First-principles data

[PBE] TaMoC2 [P-6m2], neutral Mo vacancy, 36-atom cell: mean outward shift of the defect site's first shell of neighbours = 0.173 Å, largest shift of a host atom = 0.196 Å